crystal & symmetry & case & functional & remark & result \\
\hline
Mg$_{2}$STe$_{3}$Zn$_{2}$ & Cm & - & B3LYP & - & theoretical smallest direct gap 2.379 eV \\
Mg$_{2}$SSe$_{3}$Zn$_{2}$ & P3m1 & - & PBEsol+D3(BJ) & doubtful: it includes the strain energy of another functional's geometry & E$_{form}$ -0.91 eV/atom \\
Pb$_{3}$S$_{4}$Sn & R$\bar{3}$m & - & PET-MAD-S 1.6 (machine-learned potential) & - & E$_{form}$ -0.63 eV/atom \\
CsSrBiBr6 & P312 & - & HSE06 & without LO-TO splitting & maximum zone-center phonon frequency (no LO-TO splitting) 157 cm^-1 \\
Au$_{2}$Ba$_{2}$Sn & Immm & +3% biaxial strain in the (100) plane & PBEsol & without LO-TO splitting & maximum zone-center phonon frequency (no LO-TO splitting) 98 cm^-1 \\
InScMo2O8 & P-3m1 & - & PBEsol & - & V/N 17.6 A^3/atom \\
Li2ZnBr4 & P-42m & - & PBEsol & - & Debye temperature from elastic wave velocities 144.5 K \\
BeMgO$_{4}$Zn$_{2}$ & I$\bar{4}$2m & - & r2SCAN+rVV10 & - & effective mass of electrons 0.32 mₑ \\